Computed values

Y3As2PO12 (C222) by PBEsol (remark: doubtful) => orientationally averaged effective hole mass (harmonic average) 5.557 m₀
OsBiSe (No. 14), (010) facet, 12.8 Å film by HISS => conduction band minimum below the vacuum level 4.42 eV
Ag₂CuAl₂ (No. 160), (112̄0) facet, 5.7 Å film by r2SCAN+rVV10 => DOS within ~0.2 eV of EF 0.212 states/eV per atom
Ir₃Zn (No. 44), (100) facet, 8.2 Å film by r²SCAN => DOS within ~0.2 eV of EF 0.899 states/eV per atom
NbMoNi₂Al₄ (No. 115), neutral molybdenum monovacancy, 32-atom cell by PBEsol => DOS within ~0.4 eV of EF 0.828 states/eV per atom
MoVS3Se (Pmm2), neutral Mo-on-V antisite (next to 2 S and 4 Se), 24-atom cell by rVV10 => DOS within ~0.4 eV of EF 0.519 states/eV per atom
Y₂ZnSn (No. 11) by r2SCAN+rVV10 => DOS within ~0.2 eV of EF 0.888 states/eV per atom
4H-stannic sulfide, manganese dopant on a tin site, 1 in 18 by r2SCAN+rVV10 => energy of substitution -0.49 eV